Calculations on Si2GeSn [P3m1] with LDA yield a DOS near E$_{F}$ (about ±0.2 eV) of 0.124 states/eV per atom.